compound; symmetry; system; functional; DOS within ~0.4 eV of EF [states/eV per atom]
Ti₆Fe₅Al intermetallic; No. 71; P = 12 GPa; PBEsol; 0.781